{"compound": "SiO2(101) (α-cristobalite, single SiOH: 4.9 nm⁻²)", "system": "Hf atom (in a molecule with no bond to the surface; bonded to 4 N) of intact adsorbed Hf(NEtMe)4, adsorbed at a surface density of 0.61 × 10¹⁴ per cm²", "method": "HSE06 ΔSCF on r2SCAN+rVV10 geometries", "remark": "not checked against measurements; at best metastable, as a reacted form is lower; less sure for a transition metal in a compound", "core-level Hf 4f7/2 binding-energy shift (relative to Hf bonded to 4 N in gaseous Hf(NEtMe)4) [eV]": 0.23}
{"compound": "clean (001) face of HfO2 in the monoclinic phase", "system": "surface Hf atom (bonded to 6 O; 0.9 Å below the adsorbate-free surface's top heavy atom) beside reacted SiH4 (split into SiH3 (on Hf and O) and H (on Hf)), adsorbed at a surface density of 0.95 × 10¹⁴ per cm²", "method": "PBEsol ΔSCF on r2SCAN+rVV10 geometries", "remark": "its lab check passed, but had no case like this; the surface is metastable, as it has a lower form; other products may be lower; less sure for a transition metal in a compound", "core-level Hf 4f7/2 binding-energy shift (relative to the substrate's own line) [eV]": 0.02}
{"compound": "unpassivated silicon (100) in the p(2×2) tilted-dimer structure", "system": "Hf atom (in Cl3Hf; bonded to 3 Cl, and to 2 Si of the surface) of the adsorbed product of the step HfCl4 → HfCl3* + Cl*, adsorbed at a surface density of 0.85 × 10¹⁴ per cm²", "method": "r2SCAN ΔSCF on r2SCAN+rVV10 geometries", "remark": "not checked against measurements; the product may have lower forms; less sure, as electrons probably drifted into a level that the hole pulls down; less sure for a transition metal in a compound", "core-level Hf 4f7/2 binding-energy shift (relative to Hf bonded to 4 Cl in gaseous HfCl4) [eV]": -2.87, "final-state (screening) part of the Hf 4f7/2 shift (relative to Hf bonded to 4 Cl in gaseous HfCl4) [eV]": -2.30}
{"compound": "Mo(110) with half a monolayer of O adsorbed at three-fold hollows in a (2×1) pattern", "system": "Hf atom (in C6H18HfN3; bonded to 3 N, and to 2 O of the surface) of reacted Hf(NMe2)4 (split into C6H18HfN3 (on Mo and O) and C2H6N (on Mo)), adsorbed at a surface density of 0.89 × 10¹⁴ per cm²", "method": "r2SCAN ΔSCF on r2SCAN+rVV10 geometries", "remark": "not checked against measurements; other products may be lower; less sure for a transition metal in a compound", "core-level Hf 4f7/2 binding-energy shift (relative to Hf bonded to 4 N in gaseous Hf(NMe2)4, after adding the adsorbate-free surface's work function) [eV]": 0.47, "initial-state part of the Hf 4f7/2 shift (relative to Hf bonded to 4 N in gaseous Hf(NMe2)4, after adding the adsorbate-free surface's work function) [eV]": 2.30, "final-state (screening) part of the Hf 4f7/2 shift (relative to Hf bonded to 4 N in gaseous Hf(NMe2)4, after adding the adsorbate-free surface's work function) [eV]": -1.83}